Calculated properties

α-quartz SiO2, Ga–K complex (Ga_Si–K_i), charge-state-specific ground-state geometry; HSE06 (remark: depends on the cell's size; not checked against measurements); pressure dependence of the (+1/0) level above EV, d(ET − EV)/dP 37 meV/GPa; pressure coefficient of EC − ε(+1/0) 68 meV/GPa